Calculated properties

[DFT-PBEsol] Mo bicrystal (bcc) with O interstitial at its asymmetric Σ27 (1 -4 1)/(-11 -4 5) boundary, 35.4°, MLIP stability rank 1/87 (rank 1 most stable), solute coverage 0.79 atoms/nm² (remark: not checked against measurements; the solute changed the boundary's structure): segregation energy E_seg, referenced to the lowest-energy site in bulk Mo (negative means segregation is favorable) = -2.74 eV